First-principles data

Ta2Si (I4/mcm), -1.5% biaxial strain in the (100) plane by PET-OMat-S (machine-learned potential) → energy relative to the unstrained cell 7.736 meV/atom, mean in-plane stress, positive in tension -5.128 GPa
V5B2Si (I4/mcm), +2.4% uniaxial strain along [100] by PET-OMat-S (machine-learned potential) → energy relative to the unstrained cell 8.091 meV/atom, uniaxial stress, positive in tension 9.624 GPa
MgNaAs (P4/nmm), (001) biaxial strain, ε = -2.25% by WC → energy relative to the unstrained cell 5.809 meV/atom, mean in-plane stress, positive in tension -1.876 GPa
β-NaFeO2-type lithium indium diselenide, (010) biaxial strain, ε = -1% by CHGNet 0.3.0 (machine-learned potential) → energy relative to the unstrained cell 0.349 meV/atom, mean in-plane stress, positive in tension -0.208 GPa